First-principles data

SmCo2P2 in I4/mmm, -0.8% uniaxial strain along [001] by SevenNet-0 (machine-learned potential) → atomic volume 14 Å³ per atom
PtCuAl2 in Cmme by N12 → atomic volume 14 Å³ per atom